Simulation summary

According to r2SCAN+rVV10, 1L MoSe2 supported on ZrTe2 has an unrelaxed interfacial cleavage energy of 0.268 J m-2, a height of the monolayer above the substrate surface of 3.571 Å, a WF of the contact of 5.041 eV and a change in E_vac after adding the 2D layer of -0.062 eV. According to r2SCAN+rVV10, 1L GaS supported on Pb (111) has an unrelaxed interfacial cleavage energy of 0.291 J m-2, a height of the monolayer above the substrate surface of 3.409 Å, a WF of the contact of 3.887 eV and a change in E_vac after adding the 2D layer of 0.149 eV. At the r2SCAN+rVV10 level, monolayer BiOBr on Ir(111) shows an unrelaxed interfacial cleavage energy of 0.430 J m-2, a height of the monolayer above the substrate surface of 3.103 Å, a WF of the contact of 5.640 eV and a change in E_vac after adding the 2D layer of -0.774 eV. According to r2SCAN+rVV10, 1L BiOBr supported on PdTe2 has an unrelaxed interfacial cleavage energy of 0.218 J m-2, a height of the monolayer above the substrate surface of 3.503 Å, a WF of the contact of 4.791 eV and a change in E_vac after adding the 2D layer of -0.049 eV.